* CuMo$_{6}$Ti$_{5}$ (space group #71): r2SCAN+rVV10 mean density of states in a window of roughly ±0.4 eV centred on E$_{F}$ 1.188 states/eV per atom
* Se$_{8}$TaW$_{3}$ (space group #25): optB88-vdW mean density of states in a window of roughly ±0.4 eV centred on E$_{F}$ 0.283 states/eV per atom
* Sr2NiO3Cl (space group P4/nmm): r2SCAN mean density of states in a window of roughly ±0.4 eV centred on E$_{F}$ 0.261 states/eV per atom, spin polarization around the Fermi energy 53.73 %, Voigt–Reuss–Hill shear modulus 43.90 GPa, modulus of elasticity (Hill average) 107.0 GPa, elastic tensor component C$_{11}$ 161.7 GPa, elastic tensor component C$_{12}$ 65.22 GPa
* C$_{6}$CrMo$_{2}$NbW$_{2}$ (space group #8), biaxially strained by -3.6% in the (001) plane: HSE06 mean density of states in a window of roughly ±0.4 eV centred on E$_{F}$ 0.222 states/eV per atom, elastic strain energy 69.94 meV per atom, average in-plane normal stress (+ tensile, − compressive) -32.91 GPa
* CoNi$_{5}$S$_{8}$ (space group #216): WC mean density of states in a window of roughly ±0.4 eV centred on E$_{F}$ 0.593 states/eV per atom
* Co$_{6}$Ge$_{6}$Ti (space group #191), -1.5% uniaxial deformation along [0001]: optB88-vdW mean density of states in a window of roughly ±0.4 eV centred on E$_{F}$ 0.735 states/eV per atom
* Mn4Co8ZnIn3 (space group Pm-3m): PBEsol mean density of states in a window of roughly ±0.4 eV centred on E$_{F}$ 1.014 states/eV per atom, spin polarization around the Fermi energy 24.67 %, largest on-site spin moment 3.178 Bohr magnetons
* C$_{4}$HfSi$_{2}$W (space group #156), P3m1 atomic arrangement with 20% mixed pairs: MS-PBEl mean density of states in a window of roughly ±0.4 eV centred on E$_{F}$ 0.347 states/eV per atom